formula; symmetry; method; remark; formation energy per atom [eV/atom]; experimental value
Mn2YO6; No. 162; r2SCAN meta-GGA; -; -2.43; -
Ag3ScAs2O8; No. 12; HSE06 hybrid DFT; -; -1.40; -
HgAuCsTe2; No. 67; MS2; doubtful: it includes the strain energy of another functional's geometry; -0.47; -
In5As4P; No. 44; r2SCAN+D3(BJ); -; -0.37; -
SnAu2Y; No. 139; vdW-DF2; -; -0.61; -
KNa2Au3SbAs; R3m; DFT-LDA; -; -0.40; -
chalcopyrite ZnGeN2; -; WC; doubtful: it includes the strain energy of another functional's geometry; -0.28; -
AgNO3; No. 167; DFT (PBEsol); -; -0.32; AgNO3 (Pbca): formation enthalpy = -123.1 kJ/mol, or -0.2552 eV/atom (298 K)
MgZn7S7Se; P3m1; r2SCAN meta-GGA; -; -1.04; -
Ti4CN2; No. 119; PET-MAD-S 1.6 (machine-learned potential); -; -1.55; -
InLuS2; No. 160; HSE06 hybrid DFT; doubtful: it includes the strain energy of another functional's geometry; -1.49; -
TaW4; I4/mmm; r2SCAN meta-GGA; -; -0.08; -
Cd4HgSTe4; R3m; N12; -; -0.34; -
VNi; P4/mmm; TM; -; -0.18; -
InAgSeTe; No. 24; r2SCAN meta-GGA; -; -0.44; -
TiHf2Ga; P4/mmm; r2SCAN-L; -; -0.23; -
Mg5S2Se2Te; No. 160; r2SCAN meta-GGA; -; -1.43; -
CoRuZrP2; No. 119; HSE06 hybrid DFT; doubtful: it includes the strain energy of another functional's geometry; -0.92; -
Pt2Ta; No. 63; optPBE-vdW; -; -0.75; -
BaMg2As2O8; R-3; r2SCAN meta-GGA; -; -2.35; -
Ta2Ru; P-3m1; SevenNet-l3i5 (machine-learned potential); -; -0.26; -
PbKSb; No. 186; PET-MAD-S 1.6+D3(BJ) (machine-learned potential); -; -0.46; -
AgCsS; No. 187; MS0; -; -0.69; -
PdBa2H4; No. 139; DFT-LDA; doubtful: it includes the strain energy of another functional's geometry; -0.60; -
Au2Pt3; No. 164; MS0; -; 0.07; -
TiZrHfSe4S2; No. 8; rev-vdW-DF2; doubtful: it includes the strain energy of another functional's geometry; -1.42; -
CuAu7; No. 225; SG4; -; 0.00; -
CuLaBaS2Se; No. 63; HSE06 hybrid DFT; -; -1.91; -
HgAu2SiTe4; No. 121; WC; -; 0.07; -
Ga4GeAs2Se; No. 121; r2SCAN+D3(BJ)-ATM+SOC; doubtful: it includes the strain energy of another functional's geometry; -0.39; -
SnGa2Te; No. 122; HSE06 hybrid DFT; -; -0.20; -
orthorhombic SnTi3; -; DFT-LDA; doubtful: it includes the strain energy of another functional's geometry; -0.35; -